Compound, Space group, Theory, Result
InGaAl2Sb4, C2/m, PBEsol, average bond length from Sb to its 6 closest atoms 2.898 Å
Y3Zr3SbAs5, Cm, r2SCAN, average bond length from Sb to its 6 closest atoms 2.955 Å; average bond length from As to its 6 closest atoms 2.827 Å